formula & system & functional & remark & result \\
\hline
clean a-HfO$_{2}$ surface & reaction aniline → NHPh* + H* (by N-H scission), supercell area of 1.19 nm² & ωB97M-V//r2SCAN+rVV10 & r2SCAN+rVV10 missed its lab check on barriers; one patch of a glass that a learned potential made & transition-state energy relative to the adsorbed state 0.71 eV; apparent barrier (transition state vs. separated reactants) -1.56 eV \\
Ta$_{3}$N$_{5}$ (amorphous) & reaction Ta-N + H2O → Ta-OH + H-N of one molecule with one Ta-N bond, bond with min. E$_{TS}$ among those tested & PBE0-D3(BJ) on r2SCAN+rVV10 geometries & barely checked against measurements; a learned potential made the glass; probably about 0.2 eV too low, to judge by coupled cluster on molecules; the search is unsure in glasses with a metal; the molecule may have easier ways to react; the attacked bond doesn't fully break & ΔE‡ relative to the molecule's lowest minimum beside the bond 0.12 eV \\